Simulation summary

With GGA-PBEsol, we obtain for Sc$_{3}$In$_{3}$AlN$_{7}$ (R3m) a hole effective mass m$_{h}$* harmonically averaged over directions of 0.524 m_0, a VRH shear modulus G of 119.7 GPa, a Young's modulus (Voigt–Reuss–Hill average) of 299.9 GPa, a second-order elastic constant C$_{11}$ of 387.4 GPa and a second-order elastic constant C$_{12}$ of 124.8 GPa.
With BLYP, we obtain for Ba2SrSO6 (Fm-3m) (remark: doubtful) a hole effective mass m$_{h}$* harmonically averaged over directions of 2.260 m_0.
With r²SCAN, we obtain for Hg$_{3}$Zn$_{3}$Se$_{2}$S$_{2}$Te$_{2}$ (Cm) a hole effective mass m$_{h}$* harmonically averaged over directions of 0.136 m_0, an ω$_{max}$(Γ) of the simulation cell of 290.5 cm-1 and a mixing energy relative to Hg$_{3}$Zn$_{3}$Se$_{4}$Te$_{2}$ and Hg$_{3}$Zn$_{3}$S$_{4}$Te$_{2}$ in the Cm structure of -6.766 meV/atom.
With mBEEF, we obtain for RbKSe (Pnma) a hole effective mass m$_{h}$* harmonically averaged over directions of 1.921 m_0.
Calculations on IrPTe (Pca2$_{1}$) with BEEF-vdW yield a hole effective mass m$_{h}$* harmonically averaged over directions of 0.450 m_0.
Calculations on InBNP (P3m1) with LAK yield a hole effective mass m$_{h}$* harmonically averaged over directions of 0.318 m_0.
Calculations on AgPCO (P21/m) with rVV10 yield a hole effective mass m$_{h}$* harmonically averaged over directions of 0.549 m_0, a VRH shear modulus G of 6.10 GPa, a Young's modulus (Voigt–Reuss–Hill average) of 16.08 GPa and a Poisson's ratio (Voigt–Reuss–Hill average) of 0.317.
Calculations on Ca$_{2}$ZrO$_{4}$ (Pbam) with GGA-PBEsol yield a hole effective mass m$_{h}$* harmonically averaged over directions of 1.630 m_0, a VRH shear modulus G of 71.62 GPa, a Young's modulus (Voigt–Reuss–Hill average) of 181.9 GPa, a Poisson's ratio (Voigt–Reuss–Hill average) of 0.270 and a polycrystalline longitudinal sound velocity of 7.272 km/s.